amorphous In-Ga-Zn oxide (In:Ga:Zn = 5:1:6), Zn atom (bonded to 5 O; 2.93 Å from the defect) at interstitial H (charge -1; as a hydroxyl; nearest metals Zn at 2.1 Å, In at 2.4 Å, Zn at 2.5 Å, Zn at 2.6 Å and Zn at 2.9 Å) by LAK on r2SCAN geometries (remark: such values missed their lab check; a learned potential made the glass; the structure isn't a minimum in HSE06; it may ionize in a larger cell; metals trap two of the electrons, and in HSE06 such forms are almost never as stable as charge +1; includes a lasting rearrangement of the glass; the sign means little, as η is near 1) → quadrupole coupling C_Q of ⁶⁷Zn -17.9 MHz
gaseous Ta(SH), name: (sulfanyl)tantalum by ωB97M-V//ωB97X-D3(BJ) (remark: not checked against measurements) → anion vertical detachment energy 1.03 eV